Simulation summary

H elimination from cyclo[CH2CH2CH2CHCHCH]* on Ir(211) to give chd* + H*, chd: 1,3-cyclohexadiene
functional: optB88-vdW//rev-vdW-DF2
remark: not checked against measurements
reaction energy (each species adsorbed separately): -0.50 eV

vanadium nitride (VN) [P-6m2], interstitial H (H_i), lowest-energy site, H coordinated by 3 V and 6 N, relative to gas-phase H2
functional: DFT (r2SCAN)
remark: not checked against measurements
solution energy (without zero-point energy): 0.91 eV
solution energy (with zero-point energy): 1.07 eV

amorphous Ga-Zn oxide (Ga:Zn = 1:5), Zn atom (bonded to 3 O; to 4 O without the defect; 1.92 Å from the defect) at an O vacancy (charge 0; the missing O was bonded to 4 Zn; nearest metals Zn at 1.4 Å, Zn at 1.9 Å, Zn at 1.9 Å, Ga at 3.3 Å and Zn at 3.5 Å)
functional: HSE06 on r²SCAN geometries
remark: such values missed their lab check; a learned potential made the glass
quadrupole coupling C_Q of ⁶⁷Zn: 9.9 MHz

SiF3CH3* on Si-terminated t-WSi2(112)
functional: RPBE//rev-vdW-DF2
remark: the same calculation in rev-vdW-DF2 missed its lab check
adsorption energy (negative if bound): 0.12 eV
formation energy (against CH4(g), SiH4(g), HF(g) and H2(g)): -3.25 eV

polar orthorhombic (Pca21) HfO2 with W on 6.25% of the cation sites and compensating vacancies on 3.12% of the cation sites, stress-free, one quasi-random Hf29W2O64 cell, uniform polarization reversal with the polar and spacer layers swapping roles
functional: HSE06 on r²SCAN+rVV10 geometries
remark: not checked against measurements; may be too low, as this method's own top may lie elsewhere
switching barrier: 34.6 meV per formula unit

an isolated pair of neutral Pd and Pt atoms, lowest electronic state found
functional: scalar-relativistic r²SCAN
energy of the next electron configuration found above the lowest (1.6 Å apart): 0.24 eV
energy of the next electron configuration found above the lowest (1.8 Å apart): 0.13 eV
energy of the next electron configuration found above the lowest (2 Å apart): 0.02 eV
energy of the next electron configuration found above the lowest (2.2 Å apart): 0.02 eV

RbAu3Ga2 [Pnma], structure optimized with r2SCAN, axes chosen so that a > c > b
functional: r²SCAN with spin–orbit coupling + Boltzmann transport with a constant relaxation time
remark: the same calculation in r2SCAN missed its lab check on Hall coefficients for a constant mean free path; so anisotropic that a polycrystal's value can lie far from the mean
ordinary weak-field Hall coefficient at 295 K (negative if electron-like) (field along a): -1.63 ×10⁻¹⁰ m³/C
ordinary weak-field Hall coefficient at 295 K (negative if electron-like) (field along b): 25.4 ×10⁻¹⁰ m³/C
ordinary weak-field Hall coefficient at 295 K (negative if electron-like) (field along c): 5.15 ×10⁻¹⁰ m³/C
ordinary weak-field Hall coefficient at 295 K (negative if electron-like) (averaged over directions): 9.65 ×10⁻¹⁰ m³/C

a-SiO2 (4.1 OH/nm²), reaction O-H* + Hf(NEtMe)4 → O-Hf(NEtMe)3* + HNEtMe (Hf(NEtMe)4 = tetrakis(ethylmethylamido)hafnium) at a full inhibitor layer of acetic acid (bound by AcOH + OH* → C2H3O2* + H2O; 3.4 per nm²), less one molecule per cell,, A = 1.45 nm², P = 10 Pa
functional: transition-state theory on r²SCAN+rVV10
remark: not checked against measurements; from a constrained structure, not a true saddle; one patch of a glass that a learned potential made; the separated products may be too high; the slab has a lower form; with estimated vibrations
log10 of the net rate per site in s⁻¹, ignoring competing reactions (150 °C): 1.3
log10 of the net rate per site in s⁻¹, ignoring competing reactions (250 °C): -0.5
log10 of the net rate per site in s⁻¹, ignoring competing reactions (350 °C): -1.7

SiCl3OCH(CH3)2 adsorbed on Si/Ti-terminated Ti5Si3(0001)
functional: rev-vdW-DF2
remark: this method missed its lab check on binding energies; the program warned about an electronic state; some starts fell apart, so it may be short-lived
harmonic free energy of adsorption at 10 Pa (200 °C): -1.18 eV
harmonic free energy of adsorption at 10 Pa (300 °C): -0.90 eV
harmonic free energy of adsorption at 10 Pa (400 °C): -0.63 eV

parallel-stacked bilayer MoSe2 in AbA BcB registry, biaxial strain ε = +1%, site order: bottom to top, uppercase = anion
functional: rev-vdW-DF2
remark: not checked against measurements
electrostatic potential step (vacuum above minus below): -58.6 mV
interlayer shear mode of rigid layers: 18.2 cm-1
interlayer breathing mode of rigid layers: 30.0 cm-1
splitting of the top two valence bands at K: 64 meV
mean electrostatic potential at the upper layer's atoms minus the lower's: -56.1 mV

gaseous B(OEt)2, name: diethoxoboron
functional: CCSD(T)//ωB97X-D3(BJ)
remark: not checked against measurements
vertical ionization energy: 7.78 eV
adiabatic ionization energy: 5.74 eV
vertical electron affinity: 0.07 eV
adiabatic electron affinity: 0.55 eV
anion vertical detachment energy: 0.90 eV

a-InGaO (In:Ga = 2:1), In atom (bonded to 6 O; 2.57 Å from the defect) at interstitial H (charge -1; as H on metal; nearest metals In at 1.8 Å, In at 2.2 Å, Ga at 2.3 Å, In at 2.6 Å and Ga at 3.5 Å)
functional: DFT (r2SCAN)
remark: such values missed their lab check, which had only other elements; a learned potential made the glass; usually not the lowest form at this charge
quadrupole coupling C_Q of ¹¹⁵In: -318 MHz
field-gradient asymmetry η: 0.12

one Li atom on a free-standing trigonal-prismatic (1H) WSe2 monolayer missing two adjacent Se atoms from its upper face
functional: rev-vdW-DF2 on r²SCAN+rVV10 geometries
remark: not checked against measurements
barrier to pass through the sheet from where it lands (from above): 3.80 eV
barrier to pass through the sheet from where it lands (from below): 3.40 eV

HfZrO4 [Pc], Ga on Hf's site, net spin 1 μB at charge -2 and 0 μB at charge -3
functional: hybrid DFT (HSE06)
remark: one charge is never the lowest (negative U); the same atoms are lower as another defect; the host also self-traps holes; such values missed their lab check
emission width at 0 K (hole capture at charge -3): 0.56 eV

NiAl [Pm-3m], Na migration by the vacancy mechanism, on Ni's site, paired with a vacancy of Ni
functional: optB86b-vdW on r²SCAN geometries
remark: not checked against measurements
solute-vacancy binding energy (positive if they attract): 0.10 eV

the reaction H2O* + Cl* → HCl* + OH* on Co/Si-terminated CoSi(100)
functional: RPBE//rev-vdW-DF2
remark: not checked against measurements
reaction energy (each species adsorbed separately): 0.54 eV